r2SCAN run on Ca1 La1 Mg1 O6 Ta1 (P2_1, #4), (10-2) surface plane finished: surface energy = 1.44 J m⁻²
r2SCAN run on Ag1 Mn1 Pd2 (I4/mmm, #139) finished: max. atomic moment = 4.27 μB, saturation magnetisation μ_0M_s = 0.00 T, unsigned degree of spin polarisation at EF = 0.00 %, energy of the lowest non-ferromagnetic order relative to the ferromagnetic state = -34 meV per magnetic atom